Simulation summary

* ordered PbS₀.₇₅Se₀.₂₅ (Pmmm), neutral lead interstitial (Pbᵢ), 32 atoms per supercell: HSE06 hybrid DFT (remark: doubtful: the k-mesh, or the interpolation on it, may be too coarse) calculated energy gap between occupied and unoccupied states 0.051 eV
* TlInTiF₆ (Cm): r²SCAN+rVV10+SOC (remark: doubtful: it includes the strain energy of another functional's geometry) heat of formation -2.93 eV per atom
* ScZn₄Ga₂ (P2/m): r²SCAN+D3(BJ)-ATM atomic volume 15.9 Å³/atom
* L10 NbIr, antimony on the niobium site (Sb_Nb), site fraction 1/16: DFT-LDA (remark: doubtful: it includes the strain energy of another functional's geometry) ΔE_sub 1.18 eV
* Hg₂Zn₄SeTe₅ (Cm), neutral zinc monovacancy (V_Zn) (site 3 of 4), 36 atoms per supercell: r2SCAN meta-GGA calculated largest gap near EF 0.806 eV, calculated energy gap between occupied and unoccupied states 0.000 eV
* Ga₃PSb₂ (R3), neutral oxygen interstitial (Oᵢ), 24 atoms per supercell: AM05 (remark: doubtful: the k-points may have missed a band edge, or a crossing of bands) calculated energy gap between occupied and unoccupied states 0.059 eV
* Ti₆ZnAs₂ (P-62m): DFT (PBEsol) atomic volume 15.6 Å³/atom
* M-yttrium tantalate, molybdenum on the yttrium site (Mo_Y), site fraction 1/8: r²SCAN+D3(BJ)-ATM total spin moment ms of the cell 3 Bohr magnetons, largest on-site spin moment 1.919 Bohr magnetons